C2H4* + O* → CH2CH* + OH* step on the (110) surface of Mo by harmonic transition-state theory on rev-vdW-DF2 (remark: this method missed its lab check on barriers) => log10 of the forward rate constant in s⁻¹ at 200 °C, per site at unit coverages -0.9, log10 of the forward rate constant in s⁻¹ at 300 °C, per site at unit coverages 1.6, log10 of the forward rate constant in s⁻¹ at 400 °C, per site at unit coverages 3.3, log10 of the reverse rate constant in s⁻¹ at 300 °C, per site at unit coverages 6.8
AlN (wurtzite), Sr content 4.17% and Si content 4.17% of cation sites, fully relaxed, single Al44Sr2Si2N48 SQS by DFT (r2SCAN) => ε_11^S (static, ⊥ c) 8.21, ε_33^S (static) 10.35